First-principles data

| crystal | space group | case | theory | remark | result |
|---|---|---|---|---|---|
| Pd2Au2Ag3 | C2/m | (110) surface, 3.7 Å film | HSE06 | - | calculated band-gap energy 0.0 eV |
| RhHfP | P31m | neutral Rh_Hf center, 27-atom cell, μ_i = μ_i(pure element) | LDA | doubtful: it includes the strain energy of another functional's geometry | formation energy 2.6 eV |
| Al4CuRh5 | P4/mmm | (110)-oriented surface, thickness t = 6.3 Å | HISS | - | workfunction 4.8 eV |
| Ca3InN3 | Cmcm | - | r²SCAN | - | unit-cell parameter a 9.132 Å; cell parameter along the b axis 10.41 Å; cell length c 5.031 Å |
| Al2Cu2Ni | R3m | neutral Al_Cu center (next to 3 Al, 6 Cu and 3 Ni), simulation box of 35 atoms | r²SCAN | - | N(E) within ~0.4 eV of E_F 0.449 states/eV per atom |
| Ti2FeIr2PdZn2 | P-4m2 | - | r²SCAN | - | unit-cell parameter a 4.233 Å; cell length c 6.120 Å; density ρ 11.71 g/cm³; mean nearest-neighbour distance 2.585 Å; mean interatomic distance between zinc and its 14 nearest neighbouring atoms 2.785 Å |
| NiCa6Sb2 | P-62m | (10-10)-oriented surface, thickness t = 14.2 Å | r²SCAN | - | E_surf 0.6 J m-2 |
| La4Bi3Te | I4/mmm | - | PBEsol | - | N(E) within ~0.4 eV of E_F 0.361 states/eV per atom |